According to harmonic transition-state theory on RPBE//rev-vdW-DF2, the reaction AlH3(N(CH3)3)* → AlH2(N(CH3)3)* + H* on Rh(111) precovered with 1.9 acac per nm² (1.57 nm² cell, acac: acetylacetonate) (remark: it may split as it lands; may be too fast, as any rise to the separated fragments isn't counted) has a log10 of the forward rate constant in s⁻¹ at 200 °C of 13.0, a log10 of the forward rate constant in s⁻¹ at 300 °C of 13.1 and a log10 of the forward rate constant in s⁻¹ at 400 °C of 13.1.